At the r²SCAN level, La2MgNi3Sn4 [P-4m2] shows an ε_2^inter(0.5 eV) of 41, an ε_2^inter(0.75 eV) of 29, an ε_2^inter(1 eV) of 19, an ε_2^inter(1.25 eV) of 16, an ε_2^inter(1.5 eV) of 17 and an ε_2^inter(2 eV) of 15.

According to r²SCAN, La2Pt3Ga4Al [P-4m2] has an ε_2^inter(3 eV) of 9.0 and an ε_2^inter(5 eV) of 8.9.

According to r²SCAN, Ge3S2SeY6 [C2/m] has an ε_2^inter(3 eV) of 8.1 and an ε_2^inter(5 eV) of 7.3.

According to r²SCAN, Cu5Pd5Sr2 [Pmmm] has an ε_2^inter(0.5 eV) of 23, an ε_2^inter(0.75 eV) of 25, an ε_2^inter(1 eV) of 25, an ε_2^inter(1.25 eV) of 25, an ε_2^inter(1.5 eV) of 22 and an ε_2^inter(2 eV) of 14.

At the r²SCAN level, Rh5TiZn4 [P4/mmm] shows an ε_2^inter(3 eV) of 17 and an ε_2^inter(5 eV) of 7.8.

According to r²SCAN, InSn [Cmmm] has an ε_2^inter(0.5 eV) of 59, an ε_2^inter(0.75 eV) of 35, an ε_2^inter(1 eV) of 30, an ε_2^inter(1.25 eV) of 34, an ε_2^inter(1.5 eV) of 35 and an ε_2^inter(2 eV) of 29.

At the r²SCAN level, AgAuCu2 [Cm] shows an ε_2^inter(0.5 eV) of 73, an ε_2^inter(0.75 eV) of 26, an ε_2^inter(1 eV) of 11, an ε_2^inter(1.25 eV) of 5.4, an ε_2^inter(1.5 eV) of 3.2 and an ε_2^inter(2 eV) of 6.1.

At the r2SCAN+rVV10 level, Ag3Sb4ScSr2 [P-4m2] shows an ε_2^inter(3 eV) of 13 and an ε_2^inter(5 eV) of 6.1.

At the r²SCAN level, YTc2 [P63/mmc] shows an ε_2^inter(0.5 eV) of 101, an ε_2^inter(0.75 eV) of 84, an ε_2^inter(1 eV) of 66, an ε_2^inter(1.25 eV) of 50, an ε_2^inter(1.5 eV) of 42 and an ε_2^inter(2 eV) of 28.

According to r²SCAN, Ge2Li3Pt2 [R-3m] has an ε_2^inter(3 eV) of 6.7 and an ε_2^inter(5 eV) of 6.6.

At the r²SCAN level, YSc6Se8 [Fm-3m] shows an ε_2^inter(0.5 eV) of 13, an ε_2^inter(0.75 eV) of 4.8, an ε_2^inter(1 eV) of 3.1, an ε_2^inter(1.25 eV) of 2.8, an ε_2^inter(1.5 eV) of 2.2 and an ε_2^inter(2 eV) of 0.87.

According to r²SCAN, Ca2Cu7Zn [P-4m2] has an ε_2^inter(0.5 eV) of 63, an ε_2^inter(0.75 eV) of 71, an ε_2^inter(1 eV) of 48, an ε_2^inter(1.25 eV) of 21, an ε_2^inter(1.5 eV) of 16 and an ε_2^inter(2 eV) of 7.6.

At the r²SCAN level, VCuAu2 [P4/mmm] shows an ε_2^inter(0.5 eV) of 66, an ε_2^inter(0.75 eV) of 44, an ε_2^inter(1 eV) of 33, an ε_2^inter(1.25 eV) of 30, an ε_2^inter(1.5 eV) of 30 and an ε_2^inter(2 eV) of 23.

At the r²SCAN level, Hf3In3Zr2 [Pmmm] shows an ε_2^inter(3 eV) of 14 and an ε_2^inter(5 eV) of 10.

At the r²SCAN level, CCoGaLa2 [P4/mmm] shows an ε_2^inter(0.5 eV) of 78, an ε_2^inter(0.75 eV) of 56, an ε_2^inter(1 eV) of 37, an ε_2^inter(1.25 eV) of 25, an ε_2^inter(1.5 eV) of 28 and an ε_2^inter(2 eV) of 15.

At the r²SCAN level, BaMoFeP2 [I-4m2] shows an ε_2^inter(3 eV) of 9.9 and an ε_2^inter(5 eV) of 8.0.

At the r2SCAN+rVV10 level, La6CTe5 [C2/m] shows an ε_2^inter(0.5 eV) of 14, an ε_2^inter(0.75 eV) of 15, an ε_2^inter(1 eV) of 7.9, an ε_2^inter(1.25 eV) of 3.6, an ε_2^inter(1.5 eV) of 2.2 and an ε_2^inter(2 eV) of 3.6.

At the r²SCAN level, CeRuSn [C2/m] shows an ε_2^inter(3 eV) of 15 and an ε_2^inter(5 eV) of 11.

According to r²SCAN, CuNi3Sn4Sr2 [P-4m2] has an ε_2^inter(0.5 eV) of 71, an ε_2^inter(0.75 eV) of 39, an ε_2^inter(1 eV) of 26, an ε_2^inter(1.25 eV) of 19, an ε_2^inter(1.5 eV) of 17 and an ε_2^inter(2 eV) of 9.4.

According to r²SCAN, Sr2Pd9Sn4 [P-3m1] has an ε_2^inter(3 eV) of 6.8 and an ε_2^inter(5 eV) of 4.9.

According to r²SCAN, Ca4CuZn [P4/mmm] has an ε_2^inter(0.5 eV) of 57, an ε_2^inter(0.75 eV) of 19, an ε_2^inter(1 eV) of 15, an ε_2^inter(1.25 eV) of 14, an ε_2^inter(1.5 eV) of 13 and an ε_2^inter(2 eV) of 5.9.

According to r²SCAN, Au4InBiSb2 [I4/mmm] has an ε_2^inter(0.5 eV) of 134, an ε_2^inter(0.75 eV) of 62, an ε_2^inter(1 eV) of 47, an ε_2^inter(1.25 eV) of 32, an ε_2^inter(1.5 eV) of 26 and an ε_2^inter(2 eV) of 21.

At the r²SCAN level, Ca4HgSn2 [R-3m] shows an ε_2^inter(0.5 eV) of 0.02, an ε_2^inter(0.75 eV) of 1.9, an ε_2^inter(1 eV) of 13, an ε_2^inter(1.25 eV) of 30, an ε_2^inter(1.5 eV) of 24 and an ε_2^inter(2 eV) of 25.

At the r²SCAN level, ordered PdIn0.75Al0.25 [R3] shows an ε_2^inter(0.5 eV) of 61, an ε_2^inter(0.75 eV) of 35, an ε_2^inter(1 eV) of 23, an ε_2^inter(1.25 eV) of 27, an ε_2^inter(1.5 eV) of 27 and an ε_2^inter(2 eV) of 21.

At the r2SCAN+rVV10 level, SrLa4Se5 [C2/m] shows an ε_2^inter(0.5 eV) of 64, an ε_2^inter(0.75 eV) of 16, an ε_2^inter(1 eV) of 6.0, an ε_2^inter(1.25 eV) of 3.1, an ε_2^inter(1.5 eV) of 2.3 and an ε_2^inter(2 eV) of 2.5.

At the r²SCAN level, Ba3Pt2Zn3 [Cmcm] shows an ε_2^inter(0.5 eV) of 56, an ε_2^inter(0.75 eV) of 41, an ε_2^inter(1 eV) of 32, an ε_2^inter(1.25 eV) of 23, an ε_2^inter(1.5 eV) of 19 and an ε_2^inter(2 eV) of 12.

According to r²SCAN, Ru4Sc3Th [R-3m] has an ε_2^inter(3 eV) of 16 and an ε_2^inter(5 eV) of 14.

According to r²SCAN, SiTiW [Pnma] has an ε_2^inter(0.5 eV) of 67, an ε_2^inter(0.75 eV) of 39, an ε_2^inter(1 eV) of 32, an ε_2^inter(1.25 eV) of 28, an ε_2^inter(1.5 eV) of 24 and an ε_2^inter(2 eV) of 24.

According to r²SCAN, CaPt6B4 [P-3m1] has an ε_2^inter(0.5 eV) of 34, an ε_2^inter(0.75 eV) of 16, an ε_2^inter(1 eV) of 14, an ε_2^inter(1.25 eV) of 14, an ε_2^inter(1.5 eV) of 18 and an ε_2^inter(2 eV) of 14.

According to r2SCAN+rVV10, La2NTe [P4/nmm] has an ε_2^inter(0.5 eV) of 2.6, an ε_2^inter(0.75 eV) of 1.4, an ε_2^inter(1 eV) of 3.1, an ε_2^inter(1.25 eV) of 5.7, an ε_2^inter(1.5 eV) of 4.1 and an ε_2^inter(2 eV) of 2.1.

According to r²SCAN, Si2Tc2Th [I4/mmm] has an ε_2^inter(0.5 eV) of 63, an ε_2^inter(0.75 eV) of 38, an ε_2^inter(1 eV) of 23, an ε_2^inter(1.25 eV) of 18, an ε_2^inter(1.5 eV) of 13 and an ε_2^inter(2 eV) of 12.

According to r²SCAN, C2In2Ta3Ti [P3m1] has an ε_2^inter(3 eV) of 19 and an ε_2^inter(5 eV) of 14.